Relaxed structures from a DFT study of an O vacancy near the interface of SiO2 on relaxed Si0.75Ge0.25(001)

They can include metastable forms and reference structures, such as a clean host or a free molecule. Learned potentials proposed many of the starting structures, and made any amorphous part.

A periodic cell (Ge24H4O71Si112), relaxed in r2SCAN:
211
Lattice="10.9898 0 0 0 10.9898 0 0.0872 0.6446 30.3031" pbc="T T T"
H 2.742 8.346 0.042
O 10.644 5.245 0.129
O 10.935 0.38 0.306
O 5.291 9.137 0.425
O 3.511 10.964 0.376
Ge 6.611 1.211 0.533
Ge 1.738 7.321 0.555
Si 4.698 4.72 0.711
Si 6.573 6.284 0.735
Si 0.965 1.553 0.836
Si 9.88 10.205 0.783
Si 9.503 4.374 0.89
Si 5.771 8.248 1.727
Si 2.748 0.412 1.799
Si 5.603 2.913 1.933
Si 2.884 5.704 1.903
Si 0.12 8.505 1.927
Si 8.211 0.213 2.046
Si 10.823 2.975 2.194
Si 8.214 5.673 2.265
Si 4.222 7.109 3.245
Si 1.551 9.833 3.238
Si 4.162 1.613 3.268
Si 1.452 4.336 3.274
Si 9.701 7.154 3.326
Si 6.952 9.673 3.276
Si 9.534 1.552 3.488
Si 6.939 4.159 3.469
Ge 5.516 0.119 4.61
Si 2.869 8.462 4.648
Ge 0.078 0.141 4.672
Si 2.811 2.966 4.663
Ge 5.518 5.648 4.69
Ge 0.065 5.7 4.678
Si 8.348 8.453 4.729
Si 8.284 2.908 4.89
Ge 6.884 1.485 6.143
Ge 1.455 1.577 6.077
Si 4.144 4.291 6.106
Si 9.696 4.314 6.129
Ge 6.966 7.038 6.089
Ge 1.476 7.095 6.072
Si 4.177 9.784 6.084
Si 9.697 9.784 6.121
Si 5.556 8.431 7.446
Si 2.829 0.165 7.461
Si 0.068 2.94 7.472
Si 5.513 2.917 7.479
Si 2.809 5.672 7.468
Si 8.331 5.659 7.496
Si 0.069 8.428 7.486
Si 8.328 11.135 7.491
Si 4.161 1.552 8.84
Si 9.682 1.56 8.818
Si 1.452 4.285 8.82
Si 6.948 4.259 8.818
Si 4.182 7.059 8.802
Si 9.68 7.053 8.841
Si 1.468 9.778 8.833
Si 6.948 9.764 8.816
Si 2.82 2.94 10.19
Si 8.333 2.915 10.192
Ge 0.053 5.63 10.21
Ge 5.54 5.648 10.178
Si 2.845 8.414 10.201
Si 8.302 8.423 10.184
Ge 5.563 11.144 10.204
Ge 0.068 11.156 10.207
Ge 1.475 1.585 11.625
Ge 6.976 1.558 11.628
Si 4.165 4.279 11.584
Si 9.664 4.252 11.607
Ge 1.486 7.008 11.614
Ge 6.935 7.05 11.596
Si 4.199 9.757 11.6
Si 9.653 9.763 11.56
Si 8.301 5.632 12.944
Si 11.002 8.38 12.89
Si 0.064 2.949 13.013
Si 5.557 2.977 12.952
Si 2.846 5.593 13.033
Si 5.534 8.396 13.006
Si 8.352 11.116 12.99
Si 2.881 11.155 12.954
Si 1.412 9.752 14.146
Si 4.273 1.57 14.307
Si 9.683 1.563 14.33
Si 6.887 4.365 14.341
Si 9.686 6.966 14.274
Si 6.994 9.703 14.329
Si 1.465 4.245 14.437
Si 4.167 7.014 14.391
Si 8.277 2.976 15.593
Si 2.68 8.392 15.582
Ge 0.1 11.111 15.629
Si 8.361 8.307 15.678
Ge 5.691 11.147 15.679
Si 2.837 2.797 15.752
Ge 0.087 5.712 15.791
Ge 5.583 5.751 15.886
Ge 3.761 10.125 16.73
Si 10.134 9.319 16.841
Si 2.016 0.794 16.856
Si 7.101 1.581 17.02
Si 0.897 7.684 16.966
Si 4.183 4.221 17.098
Ge 9.617 4.236 17.109
Si 7.101 7.097 17.305
H 10.52 3.201 17.792
O 8.355 0.972 17.92
O 3.21 5.076 18.165
H 3.964 9.715 18.177
Si 5.429 2.606 18.293
O 6.386 8.257 18.269
O 9.743 9.768 18.388
O 1.814 0.663 18.519
O 1.104 7.578 18.619
O 4.303 1.474 18.69
Si 8.511 5.698 18.683
Si 8.843 10.93 19.061
O 0.758 5.102 19.261
O 9.672 6.679 19.319
Si 2.858 1.519 19.419
O 2.192 2.97 19.355
Si 2.264 4.55 19.38
Si 0.271 6.607 19.618
O 6.005 3.111 19.726
Si 6.488 9.03 19.686
O 7.483 10.293 19.666
O 7.834 4.955 19.982
O 9.715 0.7 20.211
O 5.027 9.562 20.18
Si 6.527 4.297 20.67
O 2.828 4.966 20.83
O 5.395 5.437 20.788
O 7.028 7.999 20.824
O 3.693 7.42 20.877
O 3.094 1.12 20.954
O 0.622 6.89 21.165
Si 3.986 5.92 21.387
Si 4.173 8.873 21.382
Si 10.24 11.296 21.695
O 2.872 9.696 21.834
O 9.886 9.73 21.869
O 0.833 11.452 21.971
O 6.798 3.605 22.104
Si 2.422 11.227 22.122
Si 6.714 8.034 22.416
O 5.229 8.67 22.619
Si 0.35 6.625 22.731
O 9.448 1.163 22.806
O 3.966 5.858 22.996
O 6.831 6.528 22.954
O 10.857 5.131 23.133
O 10.034 7.473 23.124
O 7.785 8.931 23.215
Si 9.397 8.931 23.176
O 2.975 0.625 23.586
O 4.985 2.259 23.645
Si 6.329 3.146 23.585
O 1.677 6.988 23.602
Si 9.027 1.843 24.208
O 7.471 2.205 24.194
Si 3.035 6.347 24.23
O 9.902 3.159 24.441
Si 7 5.865 24.42
O 6.139 4.494 24.469
Si 10 4.755 24.462
O 9.933 9.559 24.528
Si 3.954 1.436 24.589
O 8.549 5.46 24.585
O 2.729 5.067 25.147
O 3.841 7.424 25.131
O 3.052 2.491 25.405
O 9.245 0.879 25.478
O 6.442 6.946 25.501
O 4.692 11.486 25.701
O 10.814 5.2 25.779
Si 10.029 10.507 25.794
O 0.618 10.771 26.005
Si 3.147 3.901 26.169
Si 5.077 7.546 26.183
O 5.196 9.093 26.642
O 4.596 4.114 26.849
Si 4.488 10.512 27
O 9.401 9.796 27.108
O 2.897 10.315 27.22
O 2.159 3.903 27.42
Si 10.571 5.153 27.367
Si 1.419 10.902 27.4
O 4.819 6.648 27.507
O 9.079 5.684 27.718
O 1.363 1.452 27.823
O 10.712 3.636 27.967
Si 5.123 5.126 27.991
O 0.673 6.167 28.025
O 6.695 4.77 28.107
Si 1.179 2.975 28.275
O 5.05 11.101 28.424
O 0.635 10.009 28.499
Si 10.066 9.53 28.556
Si 7.944 5.47 28.842
O 10.098 7.992 29
O 4.431 4.946 29.445
Si 0.325 6.977 29.39
O 7.382 6.85 29.524
H 7.42 2.396 29.612
O 9.257 10.347 29.689
O 1.554 3.058 29.838
O 8.551 4.506 30.015
Si 5.067 11.231 30.066

A periodic cell (Ge24H4O71Si112, charge +1, net moment 1 μB), relaxed in r2SCAN:
211
Lattice="10.9898 0 0 0 10.9898 0 0.0872 0.6446 30.3031" pbc="T T T"
H 2.748 8.352 0.04
O 10.652 5.255 0.135
O 10.932 0.384 0.318
O 5.293 9.134 0.421
O 3.513 10.961 0.378
Ge 6.611 1.207 0.519
Ge 1.74 7.324 0.534
Si 4.696 4.717 0.699
Si 6.58 6.279 0.725
Si 0.965 1.558 0.828
Si 9.877 10.203 0.773
Si 9.511 4.374 0.873
Si 5.774 8.249 1.721
Si 2.752 0.409 1.795
Si 5.604 2.91 1.925
Si 2.881 5.706 1.891
Si 0.123 8.501 1.919
Si 8.207 0.216 2.041
Si 10.823 2.981 2.198
Si 8.22 5.669 2.262
Si 4.218 7.109 3.231
Si 1.547 9.833 3.225
Si 4.163 1.616 3.259
Si 1.455 4.34 3.265
Si 9.704 7.152 3.315
Si 6.956 9.673 3.268
Si 9.531 1.553 3.476
Si 6.939 4.159 3.456
Ge 5.517 0.12 4.609
Si 2.87 8.463 4.645
Ge 0.079 0.141 4.672
Si 2.813 2.968 4.662
Ge 0.066 5.701 4.679
Ge 5.514 5.656 4.686
Si 8.346 8.451 4.727
Si 8.279 2.911 4.89
Ge 6.886 1.483 6.137
Ge 1.457 1.576 6.071
Si 4.148 4.29 6.098
Si 9.697 4.313 6.122
Ge 6.967 7.036 6.083
Ge 1.48 7.095 6.065
Si 4.178 9.783 6.076
Si 9.699 9.781 6.113
Si 2.83 0.163 7.464
Si 0.069 2.938 7.476
Si 5.513 2.918 7.485
Si 2.814 5.672 7.472
Si 8.33 5.658 7.501
Si 0.071 8.427 7.49
Si 5.556 8.429 7.451
Si 8.33 11.13 7.495
Si 4.163 1.548 8.839
Si 9.683 1.557 8.815
Si 1.455 4.283 8.817
Si 6.949 4.257 8.817
Si 4.184 7.057 8.801
Si 9.683 7.051 8.839
Si 1.471 9.775 8.831
Si 6.949 9.761 8.815
Si 2.821 2.938 10.198
Si 8.335 2.911 10.2
Ge 0.056 5.63 10.218
Ge 5.542 5.647 10.189
Si 2.845 8.411 10.21
Si 8.303 8.419 10.192
Ge 5.565 11.142 10.213
Ge 0.07 11.155 10.214
Ge 1.476 1.581 11.629
Ge 6.978 1.556 11.632
Si 9.667 4.25 11.609
Si 4.166 4.276 11.588
Ge 1.489 7.004 11.618
Ge 6.937 7.048 11.601
Si 4.202 9.754 11.603
Si 9.655 9.761 11.562
Si 11.003 8.379 12.899
Si 0.066 2.948 13.022
Si 5.559 2.976 12.963
Si 2.848 5.591 13.044
Si 8.304 5.63 12.954
Si 5.535 8.394 13.018
Si 8.354 11.113 12.999
Si 2.883 11.153 12.963
Si 1.416 9.749 14.152
Si 4.274 1.566 14.313
Si 9.685 1.56 14.337
Si 6.888 4.365 14.35
Si 9.688 6.965 14.281
Si 6.997 9.7 14.336
Si 1.466 4.243 14.445
Si 4.169 7.011 14.4
Si 8.28 2.977 15.602
Si 2.683 8.391 15.591
Ge 0.103 11.107 15.636
Si 8.361 8.304 15.686
Ge 5.693 11.145 15.687
Si 2.84 2.794 15.759
Ge 0.087 5.709 15.802
Ge 5.585 5.749 15.896
Ge 3.764 10.124 16.739
Si 10.133 9.318 16.85
Si 2.019 0.792 16.863
Si 7.102 1.581 17.027
Si 0.898 7.685 16.973
Si 4.182 4.221 17.107
Ge 9.618 4.234 17.122
Si 7.101 7.098 17.316
H 10.523 3.195 17.795
O 8.361 0.97 17.913
O 3.204 5.08 18.161
H 3.97 9.714 18.184
Si 5.429 2.605 18.303
O 6.385 8.261 18.268
O 9.741 9.768 18.391
O 1.814 0.662 18.521
O 1.107 7.582 18.622
O 4.301 1.476 18.692
Si 8.513 5.701 18.696
Si 8.841 10.933 19.065
O 2.188 2.973 19.342
O 0.756 5.107 19.258
O 9.674 6.685 19.317
Si 2.854 1.523 19.425
Si 2.261 4.553 19.38
Si 0.273 6.612 19.623
O 6.014 3.111 19.727
Si 6.484 9.035 19.689
O 7.475 10.301 19.658
O 7.836 4.958 19.99
O 9.712 0.704 20.209
O 5.021 9.564 20.176
Si 6.527 4.299 20.678
O 2.829 4.965 20.827
O 5.393 5.437 20.782
O 7.028 8.006 20.825
O 3.692 7.42 20.876
O 3.087 1.127 20.958
O 0.625 6.897 21.166
Si 3.985 5.92 21.386
Si 4.168 8.875 21.382
Si 10.233 11.295 21.696
O 2.866 9.698 21.829
O 9.876 9.729 21.861
O 0.826 11.452 21.973
O 6.795 3.607 22.11
Si 2.415 11.227 22.123
Si 6.711 8.039 22.418
O 5.226 8.675 22.617
Si 0.351 6.629 22.733
O 9.436 1.159 22.805
O 3.966 5.856 22.994
O 6.824 6.53 22.952
O 10.857 5.133 23.125
O 10.035 7.476 23.125
O 7.784 8.931 23.221
Si 9.396 8.933 23.173
O 2.969 0.623 23.587
O 4.977 2.264 23.648
Si 6.324 3.147 23.591
O 1.678 6.989 23.603
Si 9.02 1.843 24.206
O 7.463 2.204 24.2
Si 3.035 6.347 24.227
O 9.897 3.16 24.429
Si 6.999 5.867 24.417
O 6.138 4.497 24.474
Si 9.997 4.754 24.45
O 9.941 9.569 24.519
Si 3.947 1.436 24.586
O 8.549 5.463 24.58
O 2.729 5.067 25.147
O 3.843 7.423 25.13
O 3.042 2.486 25.409
O 9.245 0.884 25.48
O 6.446 6.947 25.503
O 4.685 11.484 25.699
O 10.815 5.194 25.77
Si 10.029 10.513 25.786
O 0.617 10.778 26.01
Si 3.145 3.899 26.163
Si 5.079 7.545 26.179
O 5.196 9.091 26.645
O 4.594 4.106 26.847
Si 4.485 10.508 26.992
O 9.401 9.796 27.1
O 2.896 10.312 27.23
O 2.159 3.906 27.42
Si 10.571 5.149 27.353
Si 1.42 10.902 27.401
O 4.821 6.646 27.506
O 9.081 5.685 27.711
O 1.366 1.449 27.842
O 10.71 3.637 27.968
Si 5.12 5.123 27.98
O 0.67 6.166 28.018
O 6.692 4.764 28.111
Si 1.179 2.977 28.269
O 5.05 11.1 28.419
Si 10.062 9.531 28.545
O 0.631 10.009 28.503
Si 7.944 5.468 28.828
O 10.092 7.994 29.002
O 4.429 4.944 29.44
Si 0.321 6.979 29.375
O 7.386 6.848 29.521
H 7.425 2.403 29.608
O 9.255 10.347 29.684
O 1.548 3.068 29.839
O 8.555 4.509 30.008
Si 5.066 11.226 30.053

A periodic cell (Ge24H4O71Si112), relaxed in HSE06:
211
Lattice="10.9898 0 0 0 10.9898 0 0.0872 0.6446 30.3031" pbc="T T T"
H 2.732 8.339 0.06
O 10.616 5.265 0.153
O 10.931 0.361 0.341
O 5.295 9.123 0.435
O 3.52 10.947 0.401
Ge 6.611 1.2 0.544
Ge 1.726 7.314 0.572
Si 4.694 4.722 0.734
Si 0.964 1.538 0.836
Si 6.571 6.275 0.767
Si 9.877 10.19 0.814
Si 9.493 4.374 0.91
Si 5.766 8.243 1.742
Si 2.746 0.405 1.808
Si 5.598 2.904 1.94
Si 2.878 5.701 1.92
Si 0.116 8.495 1.952
Si 8.207 0.207 2.063
Si 10.828 2.971 2.192
Si 8.21 5.664 2.292
Si 1.549 9.829 3.249
Si 4.155 1.611 3.276
Si 1.449 4.329 3.284
Si 4.214 7.11 3.254
Si 9.695 7.148 3.345
Si 6.949 9.666 3.288
Si 9.533 1.553 3.491
Si 6.93 4.147 3.48
Ge 5.51 0.114 4.614
Ge 0.073 0.138 4.676
Si 2.808 2.962 4.671
Ge 5.511 5.643 4.692
Ge 0.06 5.691 4.686
Si 8.343 8.449 4.74
Si 2.866 8.461 4.657
Si 8.281 2.903 4.896
Ge 6.88 1.478 6.146
Ge 1.451 1.572 6.083
Si 4.139 4.287 6.111
Si 9.691 4.308 6.136
Ge 6.96 7.031 6.093
Ge 1.473 7.09 6.077
Si 4.173 9.781 6.091
Si 9.694 9.781 6.126
Si 5.551 8.426 7.448
Si 2.825 0.16 7.464
Si 0.063 2.935 7.475
Si 5.51 2.914 7.479
Si 2.807 5.667 7.471
Si 8.327 5.653 7.499
Si 0.065 8.424 7.488
Si 8.326 11.128 7.493
Si 4.157 1.548 8.838
Si 9.678 1.555 8.816
Si 1.449 4.279 8.818
Si 6.945 4.252 8.816
Si 9.675 7.05 8.839
Si 4.178 7.056 8.801
Si 1.466 9.772 8.832
Si 6.946 9.756 8.814
Si 2.817 2.936 10.186
Si 8.331 2.909 10.187
Ge 0.05 5.626 10.205
Ge 5.537 5.643 10.172
Si 2.842 8.409 10.197
Si 8.299 8.417 10.181
Ge 5.56 11.139 10.198
Ge 0.066 11.152 10.203
Ge 1.474 1.579 11.622
Ge 6.975 1.552 11.622
Si 9.66 4.246 11.599
Si 4.162 4.274 11.577
Ge 1.485 7.003 11.609
Ge 6.931 7.044 11.593
Si 4.197 9.752 11.594
Si 9.651 9.757 11.552
Si 5.554 2.974 12.941
Si 8.3 5.625 12.936
Si 10.999 8.378 12.88
Si 2.882 11.148 12.949
Si 0.061 2.947 13.002
Si 2.846 5.588 13.025
Si 5.529 8.393 13
Si 8.352 11.108 12.979
Si 1.412 9.744 14.136
Si 4.273 1.566 14.294
Si 9.681 1.558 14.314
Si 6.886 4.357 14.329
Si 9.684 6.964 14.26
Si 6.996 9.696 14.316
Si 1.463 4.242 14.423
Si 4.163 7.011 14.382
Si 8.276 2.966 15.579
Si 2.674 8.386 15.572
Ge 0.104 11.11 15.608
Si 2.838 2.795 15.73
Si 8.362 8.302 15.663
Ge 5.695 11.146 15.661
Ge 0.083 5.71 15.774
Ge 5.585 5.746 15.868
Ge 3.763 10.124 16.708
Si 2.022 0.796 16.831
Si 10.134 9.32 16.821
Si 7.102 1.578 17.011
Si 0.887 7.68 16.955
Si 4.181 4.215 17.076
Ge 9.623 4.223 17.09
Si 7.109 7.084 17.287
H 10.527 3.188 17.774
O 8.338 0.974 17.931
O 3.216 5.064 18.148
H 3.969 9.717 18.157
Si 5.424 2.604 18.269
O 6.397 8.236 18.257
O 9.742 9.777 18.362
O 1.817 0.673 18.491
O 4.301 1.469 18.649
O 1.084 7.565 18.606
Si 8.511 5.677 18.663
Si 8.842 10.923 19.055
O 0.767 5.089 19.239
O 2.207 2.968 19.349
O 9.669 6.646 19.311
Si 2.866 1.516 19.394
Si 2.275 4.546 19.365
Si 0.266 6.585 19.605
O 5.976 3.112 19.707
Si 6.494 9.01 19.671
O 7.492 10.267 19.656
O 7.814 4.934 19.947
O 9.714 0.681 20.21
O 5.032 9.542 20.155
Si 6.517 4.282 20.655
O 2.833 4.97 20.811
O 5.394 5.424 20.805
O 7.024 7.983 20.813
O 3.119 1.112 20.924
O 3.701 7.416 20.884
O 0.613 6.858 21.154
Si 3.984 5.915 21.389
Si 4.184 8.872 21.37
Si 10.264 11.314 21.693
O 2.892 9.704 21.823
O 0.86 0.478 21.937
O 9.916 9.759 21.919
O 6.802 3.581 22.079
Si 2.445 11.236 22.1
Si 6.716 8.035 22.403
O 5.239 8.681 22.604
Si 0.342 6.618 22.723
O 9.503 1.214 22.795
O 3.945 5.85 22.996
O 6.825 6.537 22.957
O 10.844 5.134 23.148
O 10.034 7.477 23.099
O 7.788 8.938 23.186
Si 9.396 8.93 23.188
O 2.987 0.64 23.567
O 5.014 2.234 23.641
Si 6.348 3.129 23.566
O 1.665 6.982 23.596
Si 9.053 1.854 24.202
O 7.495 2.195 24.169
Si 3.019 6.343 24.23
O 6.156 4.478 24.445
Si 6.991 5.864 24.416
O 9.898 3.178 24.478
Si 9.99 4.772 24.481
Si 3.967 1.434 24.581
O 8.541 5.478 24.59
O 9.881 9.499 24.582
O 3.825 7.417 25.132
O 2.717 5.068 25.154
O 3.08 2.505 25.388
O 9.268 0.871 25.454
O 6.417 6.931 25.497
O 4.678 11.479 25.706
O 10.793 5.226 25.799
Si 10.014 10.49 25.806
O 0.609 10.718 26.001
Si 3.146 3.904 26.17
Si 5.062 7.542 26.181
O 5.181 9.09 26.634
O 4.583 4.135 26.867
Si 4.478 10.506 27.004
O 9.378 9.835 27.141
O 2.889 10.314 27.227
O 2.147 3.878 27.409
Si 10.556 5.151 27.384
Si 1.406 10.884 27.392
O 4.814 6.659 27.515
O 9.068 5.675 27.748
O 1.325 1.439 27.784
O 10.701 3.629 27.961
Si 5.113 5.141 28.01
O 6.681 4.776 28.135
O 0.663 6.15 28.053
Si 1.161 2.955 28.259
O 5.04 11.083 28.432
O 0.627 10.01 28.508
Si 10.059 9.538 28.573
Si 7.933 5.465 28.871
O 10.097 7.994 28.987
Si 0.309 6.977 29.403
O 4.425 4.973 29.465
H 7.423 2.388 29.624
O 7.377 6.84 29.559
O 9.259 10.331 29.723
O 1.539 3.017 29.82
O 8.54 4.5 30.041
Si 5.067 11.214 30.075
